Computed values

Formula & Space group & Method & Remark & E$_{form}$ [eV/atom] \\
\hline
Li$_2$NbSbO$_6$ & R3, no. 146 & LAK & doubtful: it includes the strain energy of another functional's geometry & -2.36 \\